formula  symmetry  case  method  remark  result  observed
CuAgV4C2  #187  -  PBEsol  -  average volume per atom 11.7 Å³ per atom  -
Zr3Se4Te2  P-3m1  -  r2SCAN+rVV10  -  frequency of the lowest Γ-point optical mode (negative values denote imaginary frequencies) 20.42 cm-1  -
ordered Ge<sub>0.125</sub>Si<sub>0.875</sub>  Cm, monoclinic  (001) biaxial strain, ε = -1.6%  HSE06  -  distance from Si to its farthest first-shell neighbor 2.388 Å; strain along the (001) plane normal 0.990 %  -
InZr<sub>3</sub>  Pm-3n, cubic  -  LDA  -  D(E) averaged from about 0.2 eV below to about 0.2 eV above E<sub>F</sub> 1.113 states/eV per atom  -
AlCoSi  P2<sub>1</sub>/m, monoclinic  -  HSE06  -  average volume per atom 13.2 Å³ per atom  -
Al<sub>2</sub>PtTi  Fm-3m, cubic  -  LDA  -  D(E) averaged from about 0.2 eV below to about 0.2 eV above E<sub>F</sub> 1.053 states/eV per atom; ⟨v<sub>F</sub>⟩ 2.209 10⁵ m/s; near-E<sub>F</sub> spin polarization 21.02 %; maximum local spin moment 0.912 Bohr magnetons  -
ordered BiSbS<sub>0.5</sub>Se<sub>0.5</sub>Te<sub>2</sub>  Cm, monoclinic  uniaxially strained by -2% along [001]  r2SCAN+D3(BJ)  -  cell length a 20.42 Å; lattice parameter b 4.262 Å; lattice parameter c 7.194 Å; volumetric mass density 6.867 g/cm³; average nearest-neighbor distance ⟨d<sub>NN</sub>⟩ 2.901 Å; shortest center-to-vertex distance in the S coordination polyhedron 2.569 Å  -
SrPbBr4  P2/m  -  HSE06  -  calculated energy band gap 4.05 eV  -
trimagnesium dinitride  R-3c, rhombohedral  uniaxially strained by -1% along [0001]  DD-PBE0  -  calculated minimum vertical band gap 2.429 eV  unstrained Mg3N2 (anti-bixbyite, Ia-3): band gap = 2.8 eV
Ni<sub>4</sub>TaHfSi<sub>4</sub>  Cmmm, orthorhombic  -  LDA  doubtful: it includes the strain energy of another functional's geometry  mixing enthalpy with respect to I4/mmm HfNi<sub>2</sub>Si<sub>2</sub> and I4/mmm TaNi<sub>2</sub>Si<sub>2</sub> 5.216 meV atom⁻¹  -
ordered HfSi<sub>0.25</sub>Ge<sub>0.75</sub>  Pm, monoclinic  -  PBEsol  -  D(E) averaged from about 0.4 eV below to about 0.4 eV above E<sub>F</sub> 0.271 states/eV per atom; VRH shear modulus G 81.33 GPa; aggregate Young's modulus Y (VRH) 205.6 GPa; maximum zone-centre phonon frequency ω<sub>max</sub> of the modelled cell 352.5 cm-1; mixing enthalpy with respect to Pnma HfGe and Pnma HfSi 5.006 meV atom⁻¹; Poisson's ratio from the Hill-averaged bulk and shear moduli 0.264  -
ordered BaHf<sub>0.5</sub>Zr<sub>0.5</sub>O<sub>3</sub>  Fm-3m, cubic  at 20 GPa  HSE06  -  cell length a 8.090 Å; volumetric mass density 8.034 g/cm³; average nearest-neighbor distance ⟨d<sub>NN</sub>⟩ 2.185 Å; shortest center-to-vertex distance in the Zr coordination polyhedron 2.031 Å; distance from Zr to its farthest first-shell neighbor 2.031 Å; volume change -9.071 %  -
Al<sub>3</sub>AuZr<sub>2</sub>  R-3m, rhombohedral  -  PET-OMat-S (machine-learned potential)  -  frequency of the lowest Γ-point optical mode (negative values denote imaginary frequencies) 93.25 cm-1  -
Ga<sub>2</sub>ZnAuLa  I-4m2, tetragonal  -  HSE12+SOC  -  D(E) averaged from about 0.2 eV below to about 0.2 eV above E<sub>F</sub> 0.280 states/eV per atom  -
Bi<sub>3</sub>Sb<sub>3</sub>WO<sub>12</sub>  R3, rhombohedral  -  r2SCAN+D3(BJ)  -  static dielectric constant ε<sub>0</sub> 29.6  -
ordered Cs<sub>0.5</sub>K<sub>0.5</sub>BiO<sub>2</sub>  C2, monoclinic  -  r2SCAN+D3(BJ)  -  average electronic part of the relative permittivity 3.672; polarization-averaged long-wavelength refractive index 1.916  -